double perovskite AlLiK₂H₆, biaxial ε∥ = -0.8%, (001) plane by DFT (r2SCAN) → E_strained − E_unstrained 0.268 meV/atom, average in-plane normal stress (+ tensile, − compressive) -0.466 GPa
ordered Hf₀.₇₅Ti₀.₂₅C (P4/mmm, #123) by PET-MAD-S 1.6 (machine-learned potential) (remark: without LO-TO splitting) → highest phonon wavenumber at q = 0 (without LO–TO splitting) 693 cm-1